Calculated properties

Calculations on orthorhombic potassium monophosphide (space group #19) with HSE06 with spin–orbit coupling yield an undoped electrical conductivity over relaxation time at 900 K of 0.00011 ×10¹⁸ per Ω m s.
With r2SCAN, we obtain for GdInO3 (space group P63cm) a phonon cut-off frequency ν_max of 637 cm⁻¹, an arithmetic mean of the phonon frequencies of 306 cm⁻¹, a θD (from mean phonon frequency) of 587 K, a widest phononic band gap of 21 cm⁻¹, a ZPVE of 56.9 meV/atom and a cv at 298 K of 0.317 J/(g K).